Calculated properties

the gas-phase dissociative electron attachment e⁻ + VCl3(OtBu) → VCl3 + OtBu⁻ was studied in r2SCAN-D4//ωB97X-D3(BJ) (remark: not checked against measurements), where its thermochemical threshold Eth(0 K) equals 1.96 eV.
Within r2SCAN-D4//ωB97X-D3(BJ), the gas-phase ion-pair formation e⁻ + Ru(NH2)(hfac)(CO)2 → Ru(NH2)(CO)2⁺ + hfac⁻ + e⁻ (hfac: hexafluoroacetylacetonato) (remark: not checked against measurements; a ground state's spin is unsure) is found to have a thermochemical threshold Eth(0 K) of 7.71 eV.
Within CCSD(T)//ωB97X-D3(BJ), the gas-phase ion-pair formation e⁻ + GaBr3(OMe2) → GaBr3⁻ + Me2O⁺ + e⁻ (remark: not checked against measurements) is found to have a thermochemical threshold Eth(0 K) of 8.98 eV.
Within CCSD(T)//ωB97X-D3(BJ), the gas-phase dissociative electron attachment e⁻ + Ru(OMe)3 → Ru(OMe)2⁻ + OCH3 (remark: not checked against measurements) is found to have a thermochemical threshold Eth(0 K) of 1.35 eV.
the gas-phase dissociative electron attachment e⁻ + Ta(NtBu)Br → Ta(NtBu) + Br⁻ was studied in CCSD(T)//ωB97X-D3(BJ) (remark: not checked against measurements; a ground state's spin is unsure), where its thermochemical threshold Eth(0 K) equals 0.51 eV.
the gas-phase dissociative ionization e⁻ + Si(NMe2)3(OMe) → Si(NMe2)2(OMe) + NMe2⁺ (rearranged) + 2 e⁻ was studied in r2SCAN-D4//ωB97X-D3(BJ) (remark: not checked against measurements), where its thermochemical threshold Eth(0 K) equals 9.87 eV.
Within ωB97M-V//ωB97X-D3(BJ), the gas-phase dissociative ionization e⁻ + ScCp2(SiH3) → ScCp2⁺ + SiH3 + 2 e⁻ (remark: not checked against measurements) is found to have a thermochemical threshold Eth(0 K) of 7.65 eV.
the gas-phase dissociative electron attachment e⁻ + CrO2H(NMe2) → Cr(O)H(NMe2) + O⁻ was studied in ωB97M-V//ωB97X-D3(BJ) (remark: not checked against measurements; unsure, as CCSD(T) disagrees; the double hybrid and the other functionals disagree), where its thermochemical threshold Eth(0 K) equals 3.36 eV.
the gas-phase dissociative electron attachment e⁻ + LaCp2H → LaCpH + Cp⁻ was studied in PBE0-D3(BJ)//ωB97X-D3(BJ) (remark: not checked against measurements), where its thermochemical threshold Eth(0 K) equals 2.49 eV.
the gas-phase dissociative electron attachment e⁻ + IrCp(vtms)(CO) → Ir(vtms)(CO) + Cp⁻ (vtms: vinyltrimethylsilane) was studied in PBE0-D3(BJ)//ωB97X-D3(BJ) (remark: not checked against measurements), where its thermochemical threshold Eth(0 K) equals 2.34 eV.
the gas-phase dissociative ionization e⁻ + S(OiPr)2 → S(OiPr) + OiPr⁺ (rearranged) + 2 e⁻ was studied in r2SCAN-D4//ωB97X-D3(BJ) (remark: not checked against measurements), where its thermochemical threshold Eth(0 K) equals 8.24 eV.
Within B2GP-PLYP-D3(BJ)//ωB97X-D3(BJ), the gas-phase ion-pair formation e⁻ + Nb(SiMe3)Cl4 → NbCl4⁻ + SiMe3⁺ + e⁻ (remark: not checked against measurements) is found to have a thermochemical threshold Eth(0 K) of 5.46 eV.
Within CCSD(T)//ωB97X-D3(BJ), the process ZrF4(NH3)(g) + e⁻ → ZrF3(NH3)(g) + F⁺(g) + 2e⁻ (remark: not checked against measurements) is found to have a thermochemical threshold Eth(0 K) of 24.17 eV.
Within PBE0-D3(BJ)//ωB97X-D3(BJ), the gas-phase dissociative ionization e⁻ + Te(NHMe)(NEtMe) → Te(NEtMe) + NHMe⁺ (rearranged) + 2 e⁻ (remark: not checked against measurements) is found to have a thermochemical threshold Eth(0 K) of 7.98 eV.
the gas-phase dissociative ionization e⁻ + SbMe2(tBu) → SbMe(tBu)⁺ + CH3 + 2 e⁻ was studied in B2GP-PLYP-D3(BJ)//ωB97X-D3(BJ) (remark: not checked against measurements), where its thermochemical threshold Eth(0 K) equals 9.64 eV.
the gas-phase dissociative electron attachment e⁻ + W(C2Me2)(CO)5 → W(CO)5⁻ + MeC≡CMe (C2Me2: 2-butyne) was studied in PBE0-D3(BJ)//ωB97X-D3(BJ) (remark: not checked against measurements), where its thermochemical threshold Eth(0 K) equals -0.88 eV.
the gas-phase ion-pair formation e⁻ + MoCl(NCMe)2 → MoCl(NCMe)⁻ (rearranged) + MeCN⁺ + e⁻ (NCMe: acetonitrile) was studied in r2SCAN-D4//ωB97X-D3(BJ) (remark: not checked against measurements), where its thermochemical threshold Eth(0 K) equals 12.27 eV.
Within r2SCAN-D4//ωB97X-D3(BJ), the gas-phase dissociative electron attachment e⁻ + La(SiMe3)Cl2 → LaCl2⁻ + SiMe3 (remark: not checked against measurements) is found to have a thermochemical threshold Eth(0 K) of 0.94 eV.
the dissociative attachment of a free electron to MoCl5(NiPr2) (gas phase, products MoCl4(NiPr2)⁻ and Cl) was studied in B2GP-PLYP-D3(BJ)//ωB97X-D3(BJ) (remark: not checked against measurements), where its thermochemical threshold Eth(0 K) equals -2.26 eV.
Within B2GP-PLYP-D3(BJ)//ωB97X-D3(BJ), the gas-phase dissociative ionization e⁻ + CrO2(OiPr)2 → CrO2(OiPr)⁺ (rearranged) + OiPr + 2 e⁻ (remark: not checked against measurements) is found to have a thermochemical threshold Eth(0 K) of 11.60 eV.
Within PBE0-D3(BJ)//ωB97X-D3(BJ), the gas-phase dissociative electron attachment e⁻ + Si(OMe)3(acac) → Si(OMe)2(acac)⁻ (rearranged) + OCH3 (acac: acetylacetonato) (remark: not checked against measurements) is found to have a thermochemical threshold Eth(0 K) of 2.42 eV.
gas-phase dissociative attachment (e + Mn(NH2)(CO)3 → NH2⁻ + Mn(CO)3) was studied in B2GP-PLYP-D3(BJ)//ωB97X-D3(BJ) (remark: not checked against measurements; the double hybrid and the other functionals disagree; spin-contaminated), where its thermochemical threshold Eth(0 K) equals 3.63 eV.
the gas-phase EI fragmentation Co(SiCl3)(CO) + e⁻ → [Co(SiCl3)]⁺ (rearrangement ion) + CO + 2e⁻ was studied in CCSD(T)//ωB97X-D3(BJ) (remark: not checked against measurements; a ground state's spin is unsure), where its thermochemical threshold Eth(0 K) equals 9.46 eV.
the gas-phase dissociative electron attachment e⁻ + IrCp(NCMe) → Ir(NCMe) + Cp⁻ (NCMe: acetonitrile) was studied in r2SCAN-D4//ωB97X-D3(BJ) (remark: not checked against measurements), where its thermochemical threshold Eth(0 K) equals 3.02 eV.